First-principles data

In5BrCl4 (space group I4/m); HSE06; calculated direct band gap: 1.76 eV; calculated band gap including spin-orbit coupling: 1.74 eV
Nb2TeS3 (space group Pm); HSE06; calculated direct band gap: 0.60 eV
CoSn(PO4)2 (space group P21/m); r²SCAN+U; calculated direct band gap: 2.73 eV; calculated band gap including spin-orbit coupling: 2.70 eV
LaIrO3 (space group Pnma); HSE06; calculated direct band gap: 2.30 eV; calculated band gap including spin-orbit coupling: 2.16 eV; calculated smallest same-k valence-to-conduction gap with SOC: 2.16 eV
YMnW2O8 (space group P-1); HSE06; calculated direct band gap: 0.94 eV
TlH2Br3 (space group C2/c); HSE06; calculated direct band gap: 4.78 eV; calculated band gap including spin-orbit coupling: 4.30 eV; calculated smallest same-k valence-to-conduction gap with SOC: 4.45 eV
Tl2MnGaO6 (space group P1); r²SCAN; calculated direct band gap: 0.09 eV; calculated band gap including spin-orbit coupling: 0.06 eV
Ba2CuO3 (space group Immm); HSE06; calculated direct band gap: 3.08 eV
Sr5Ca3Te8 (space group R-3m); HSE06; calculated direct band gap: 2.36 eV; calculated band gap including spin-orbit coupling: 2.06 eV; calculated smallest same-k valence-to-conduction gap with SOC: 2.06 eV
Ba2Ca2P2O (space group I4/mmm); HSE06; calculated direct band gap: 1.14 eV; calculated band gap including spin-orbit coupling: 1.09 eV
BeSn2F6 (space group C2/c); HSE06; calculated direct band gap: 5.36 eV; calculated band gap including spin-orbit coupling: 5.22 eV; calculated smallest same-k valence-to-conduction gap with SOC: 5.33 eV
Rb2Pb2Se2S (space group C2/m); HSE06; calculated direct band gap: 1.83 eV; calculated band gap including spin-orbit coupling: 1.14 eV; calculated smallest same-k valence-to-conduction gap with SOC: 1.45 eV
Ra2SrSc2O6 (space group I4/mmm); r²SCAN; calculated direct band gap: 3.03 eV; calculated band gap including spin-orbit coupling: 3.03 eV
CuHg2TeO6 (space group C2/m); HSE06; calculated direct band gap: 1.53 eV; calculated band gap including spin-orbit coupling: 1.52 eV
KNaCuF6 (space group P312); HSE06; calculated direct band gap: 2.10 eV
Pb3O2(TeO3) (space group Cmc21); HSE06; calculated direct band gap: 3.30 eV; calculated band gap including spin-orbit coupling: 3.25 eV; calculated smallest same-k valence-to-conduction gap with SOC: 3.28 eV
TlSrLaBr6 (space group P-31c); HSE06; calculated direct band gap: 4.76 eV; calculated band gap including spin-orbit coupling: 4.36 eV; calculated smallest same-k valence-to-conduction gap with SOC: 4.40 eV
KHgF2 (space group Pm); HSE06; calculated direct band gap: 4.58 eV; calculated band gap including spin-orbit coupling: 3.56 eV; calculated smallest same-k valence-to-conduction gap with SOC: 4.60 eV
Na2SiO3 (space group Cmc21); GW (G0W0 from r²SCAN); calculated direct band gap: 7.91 eV; quasiparticle weight at the valence band maximum: 0.80; Z_CBM: 0.88
orthorhombic LaTaO4; HSE06; calculated direct band gap: 5.03 eV; calculated band gap including spin-orbit coupling: 4.89 eV; calculated smallest same-k valence-to-conduction gap with SOC: 4.97 eV
Rb2CuNiCl6 (space group I4/mmm); HSE06; calculated direct band gap: 2.52 eV
Ra2BiTaO6 (space group C2/m); HSE06; calculated direct band gap: 3.79 eV; calculated band gap including spin-orbit coupling: 3.02 eV; calculated smallest same-k valence-to-conduction gap with SOC: 3.02 eV
KV(SO4)2 (space group C2/m); GW (G0W0 from r²SCAN); calculated direct band gap: 3.19 eV; calculated band gap including spin-orbit coupling: 3.20 eV; quasiparticle weight at the valence band maximum: 0.73; Z_CBM: 0.70
CsGdPo2 (space group R-3m); HSE06; calculated direct band gap: 1.78 eV; calculated band gap including spin-orbit coupling: 0.96 eV
SrIn2CrF8 (space group P-1); HSE06; calculated direct band gap: 3.14 eV
C14H10N2O5Zn (space group P2/c); HSE06; calculated direct band gap: 2.87 eV; calculated band gap including spin-orbit coupling: 2.87 eV
AgVO3 (space group P21/m); HSE06; calculated direct band gap: 2.55 eV; calculated band gap including spin-orbit coupling: 2.53 eV
Ca3Si2As4 (space group P21/c); HSE06; calculated direct band gap: 1.43 eV; calculated band gap including spin-orbit coupling: 1.41 eV
Sr4GaRuO8 (space group Cmmm); HSE06; calculated direct band gap: 2.82 eV
CoIrAsO6 (space group P-31c); HSE06; calculated direct band gap: 0.62 eV
K2Sc2PaS6 (space group C2/m); r²SCAN+rVV10; calculated direct band gap: 0.35 eV; calculated band gap including spin-orbit coupling: 0.17 eV
RbNa2SnF8 (space group P2/m); r²SCAN; calculated direct band gap: 2.57 eV; calculated band gap including spin-orbit coupling: 2.56 eV